Computed values

zinc-blende BN, B-site Zn, charge +1, 2 unpaired electrons, no free-carrier scattering, 1e20 defects/cm³ by PBEsol (partly with r²SCAN force constants) + T-matrix and Boltzmann transport (remark: the same calculation in r2SCAN missed its lab check on dopants that give free carriers; the defect's scattering is probably a little low; leaves out scattering by the defect's spin or reorientation; rough, as its spin state depends on the k-points) => ⟨τph-def⁻¹⟩ at 3 THz 1.2 ns⁻¹, ⟨τph-def⁻¹⟩ at 4 THz 6.0 ns⁻¹, ⟨τph-def⁻¹⟩ at 6 THz 430 ns⁻¹, ⟨τph-def⁻¹⟩ at 8 THz 180 ns⁻¹, ⟨τph-def⁻¹⟩ at 12 THz 130 ns⁻¹, ⟨τph-def⁻¹⟩ at 16 THz 110 ns⁻¹
oxygen incorporated at one Si lattice site 3.1 Å beneath the Si-terminated (111) surface of TiSi2 (C54), axes a < b < c, O relaxes off the site by RPBE on rescaled rev-vdW-DF2 geometries (remark: the same calculation in rev-vdW-DF2 missed its lab check on pure metals; the clean surface is partly reconstructed) => E_f(O_Si) referenced to H2O(g) − H2(g) and solid Si 1.74 eV, energy change on moving the impurity to this site from an equivalent site 4.4 Å below the surface -0.30 eV
a-Si3N4 slab terminated by NH2 (4.3 nm⁻²) and NH (4.3 nm⁻²), (dimethylamino)dimethyl(3,3,3-trifluoropropyl)silane adsorbed, 1.16 nm² cell by transition-state theory on optB88-vdW//r²SCAN+rVV10 (remark: not checked against measurements; one patch of a glass that a learned potential made; the slab has a lower form) => Arrhenius E_des for intact molecular desorption at 250 °C 0.95 eV, log10(k_des/s⁻¹) for molecular desorption at 150 °C 7.4, log10(k_des/s⁻¹) for molecular desorption at 250 °C 9.6, log10(k_des/s⁻¹) for molecular desorption at 350 °C 11.1, log10(k_des/s⁻¹) for molecular desorption at 450 °C 12.1
aqueous-phase hydrolytic Si–F bond scission facilitated by HF in the Si(SiH3)3–F cluster representing a halogen-etched Si surface, 3 further explicit waters, etchant at 1 mol/L, associative path by ωB97M-V/SMD//B3LYP-D4 (remark: this method missed its lab check; no saddle was found, so a constrained structure stands in for it) => free energy of the Si–O bond-forming transition state TS1 relative to the isolated reactants at 25 °C 58.5 kJ mol⁻¹
Si(001)-(2×1) slab with the remaining surface sites passivated by hydrogen, band of the rock of SiH2 bonded to C and Cl (mixed with the antisymmetric Si-C stretch of C bonded to four Si; skeletal bend at Si bonded to C, Cl and two Si; one mode per cell) at the reacting site after the step SiH2Cl2(g) → SiH2Cl* + Cl* (at the two atoms of one dimer (bare Si and bare C)), 2.4 nm² cell by PBEsol (remark: not checked against measurements; the product may have lower forms) => IR band intensity per simulation cell (electric field along the surface normal) 0.1 km/mol
non-crystalline In-Zn oxide of metal composition In:Zn = 1:3, In atom (bonded to 5 O; to 6 O without the defect; 2.30 Å from the defect) at an O vacancy (charge +2; the missing O was bonded to 1 In and 4 Zn; nearest metals Zn at 2.0 Å, Zn at 2.0 Å, In at 2.3 Å, Zn at 2.8 Å and Zn at 2.9 Å) by r2SCAN (remark: such values missed their lab check, which had only other elements; a learned potential made the glass) => ¹¹⁵In NMR quadrupolar coupling parameter C_Q 150 MHz, electric-field-gradient (EFG) asymmetry η 0.62
10-cation-layer free-standing (11-20) slab of hexagonal wurtzite GaN (P63mc), at -2% biaxial strain, bare by one-shot HSE06 on r²SCAN+rVV10 orbitals and geometries (remark: not checked against measurements; the k-mesh can miss a band edge) => ionization energy averaged over both surfaces 6.57 eV, EA (average of both surfaces) 3.49 eV, computed band-gap energy (counting any surface states) 3.1 eV
zinc-blende InP [#216], In-site B, neutral, 1e20 defects/cm³, 300 K, relaxation-time approximation by HSE06 (partly with r²SCAN force constants) + T-matrix and Boltzmann transport (remark: the same calculation in r2SCAN missed its lab check) => phonon frequency at 50% thermal conductivity accumulation 1.2 THz, phonon mean free path at 50% cumulative thermal conductivity 540 nm
gaseous ReOCl3⁻, doublet, anion of: trichlorooxorhenium by ωB97X-D3(BJ) => ∠(Cl–Re–O)_max 116 deg
wurtzite AlN with La on 33.3% of the cation sites, (0001) film at +3% biaxial strain, one quasi-random Al32La16N48 cell by PBEsol (remark: the same calculation in r2SCAN+rVV10 missed its lab check) => kt^2 6.5 %
atomic C adsorbed on Al/Ni-terminated NiAl(110) precovered with 4.3 CO per nm², 0.94 nm² cell by r²SCAN+rVV10//rev-vdW-DF2 (remark: the same calculation in rev-vdW-DF2 missed its lab check on clean surfaces) => formation energy with CH4(g) and H2(g) as reference states 2.33 eV, change in adsorption energy relative to the clean surface (positive = weaker binding) 0.25 eV
gaseous Ag(hfac)(C2Me2), C2Me2: 2-butyne, hfac: hexafluoroacetylacetonato by PBE0-D3(BJ) => d(Ag-O), centre to ligand 2.202 Å, d(Ag-C), centre to ligand 2.205 Å, q_IAO of the central Ag 0.80 e, Q_Bader of the central Ag 0.65 e